Simulation summary

bare (110)-oriented molybdenum surface, surface Mo atom (bonded to 10 Mo, and to Cl of the adsorbate; 0.1 Å above the adsorbate-free surface's top heavy atom; one of 3 alike) beside intact adsorbed SiCl4, coverage 0.89 per nm² by PBEsol ΔSCF on r2SCAN+rVV10 geometries (remark: its lab check passed, but had no case like this; at best metastable, as a reacted form is lower) => core-level Mo 3d5/2 binding energy (from the Fermi level, calibrated to one measured line) 227.73 eV, core-level Mo 3d5/2 binding-energy shift (relative to the substrate's own line) -0.17 eV